Calculated properties

compound	space group	functional	result
tetragonal MgOScY2	P4/mmm	r2SCAN meta-GGA	N_4d(EF) of Y in states/(eV·Y atom) 1.07; N_3d(EF) of Sc in states/(eV·Sc atom) 1.19; N_2p(EF) of O in states/(eV·O atom) 0.034
orthorhombic HfReSi2	Pbam	r2SCAN meta-GGA	N_5d(EF) of Hf in states/(eV·Hf atom) 0.56; N_5d(EF) of Re in states/(eV·Re atom) 0.90; N_3p(EF) of Si in states/(eV·Si atom) 0.14
tetragonal B2Co2Nb	I4/mmm	r2SCAN meta-GGA	N_4d(EF) of Nb in states/(eV·Nb atom) 0.74; N_3d(EF) of Co in states/(eV·Co atom) 0.79; N_2p(EF) of B in states/(eV·B atom) 0.13
orthorhombic Co6Ga6La	Immm	r2SCAN meta-GGA	N_5d(EF) of La in states/(eV·La atom) 0.40; N_4f(EF) of La in states/(eV·La atom) 0.065; N_3d(EF) of Co in states/(eV·Co atom) 0.55; N_4s(EF) of Ga in states/(eV·Ga atom) 0.023; N_4p(EF) of Ga in states/(eV·Ga atom) 0.22
monoclinic Ga4Hf3Zn2	C2/m	r2SCAN meta-GGA	N_5d(EF) of Hf in states/(eV·Hf atom) 0.43; N_3d(EF) of Zn in states/(eV·Zn atom) 0.010; N_4s(EF) of Ga in states/(eV·Ga atom) 0.009; N_4p(EF) of Ga in states/(eV·Ga atom) 0.077
monoclinic GeNiY2	P2_1/m	r2SCAN meta-GGA	N_4d(EF) of Y in states/(eV·Y atom) 0.26; N_3d(EF) of Ni in states/(eV·Ni atom) 0.17; N_4s(EF) of Ge in states/(eV·Ge atom) 0.007; N_4p(EF) of Ge in states/(eV·Ge atom) 0.21
tetragonal CaPPd5	P4/mmm	r2SCAN meta-GGA	N_3d(EF) of Ca in states/(eV·Ca atom) 0.12; N_4d(EF) of Pd in states/(eV·Pd atom) 0.11; N_3p(EF) of P in states/(eV·P atom) 0.25
monoclinic CaNiSn	C2/m	r2SCAN meta-GGA	N_3d(EF) of Ca in states/(eV·Ca atom) 0.34; N_3d(EF) of Ni in states/(eV·Ni atom) 0.54; N_5s(EF) of Sn in states/(eV·Sn atom) 0.050; N_5p(EF) of Sn in states/(eV·Sn atom) 0.46
cubic Ba2CaO6Pt	Fm-3m	r2SCAN meta-GGA	N_5d(EF) of Ba in states/(eV·Ba atom) 0.070; N_3d(EF) of Ca in states/(eV·Ca atom) 0.062; N_5d(EF) of Pt in states/(eV·Pt atom) 1.05; N_2p(EF) of O in states/(eV·O atom) 0.28
orthorhombic Al4BaIr	Pmma	r2SCAN meta-GGA	N_5d(EF) of Ba in states/(eV·Ba atom) 0.40; N_5d(EF) of Ir in states/(eV·Ir atom) 0.30; N_3p(EF) of Al in states/(eV·Al atom) 0.29
tetragonal CuGe3Ir4Y2	P-4m2	r2SCAN meta-GGA	N_4d(EF) of Y in states/(eV·Y atom) 0.60; N_5d(EF) of Ir in states/(eV·Ir atom) 0.46; N_3d(EF) of Cu in states/(eV·Cu atom) 0.19; N_4s(EF) of Ge in states/(eV·Ge atom) 0.066; N_4p(EF) of Ge in states/(eV·Ge atom) 0.38
monoclinic InMgSi	P2_1/m	r2SCAN meta-GGA	N_5s(EF) of In in states/(eV·In atom) 0.091; N_5p(EF) of In in states/(eV·In atom) 0.35; N_3p(EF) of Si in states/(eV·Si atom) 0.14
orthorhombic AlSc14Zr	Amm2	r2SCAN meta-GGA	N_3d(EF) of Sc in states/(eV·Sc atom) 0.84; N_4d(EF) of Zr in states/(eV·Zr atom) 1.23; N_3p(EF) of Al in states/(eV·Al atom) 0.28
Ni2Pd5Al	Pbam	r2SCAN meta-GGA	N_3d(EF) of Ni in states/(eV·Ni atom) 1.13; N_4d(EF) of Pd in states/(eV·Pd atom) 0.28; N_3p(EF) of Al in states/(eV·Al atom) 0.21
tetragonal Ga2LaPdPt	P4/nmm	r2SCAN meta-GGA	N_5d(EF) of La in states/(eV·La atom) 0.84; N_4f(EF) of La in states/(eV·La atom) 0.096; N_4d(EF) of Pd in states/(eV·Pd atom) 0.29; N_5d(EF) of Pt in states/(eV·Pt atom) 0.23; N_4s(EF) of Ga in states/(eV·Ga atom) 0.062; N_4p(EF) of Ga in states/(eV·Ga atom) 0.61
tetragonal IrPd2Zn4	I4/mmm	r2SCAN meta-GGA	N_5d(EF) of Ir in states/(eV·Ir atom) 0.23; N_4d(EF) of Pd in states/(eV·Pd atom) 0.16; N_3d(EF) of Zn in states/(eV·Zn atom) 0.008